Calculated properties

Formula	Space group	Theory	Remark	Highest-frequency Γ mode without LO–TO splitting [cm⁻¹]
Ni₂FeO₂(BO₃)	Pbam, orthorhombic	r2SCAN+U	without LO-TO splitting	1328
MnCo2Ga3	P4/mmm	r²SCAN	without LO-TO splitting	249